First-principles data

According to r²SCAN, an O atom (bonded to 2 In and 1 Ga; 3.21 Å from the defect) at interstitial H (charge +1; as a hydroxyl; nearest metals Ga at 2.5 Å, In at 2.8 Å, In at 2.9 Å, In at 3.0 Å and In at 3.0 Å) in reduced-density amorphous InGaZnO$_{4}$ (ρ = 4.75 g cm⁻³) (remark: such values missed their lab check; a learned potential made the glass; includes a lasting rearrangement of the glass) has an electric quadrupole coupling constant C_Q of the O-17 nucleus of 3.24 MHz and an EFG asymmetry parameter η of 0.43.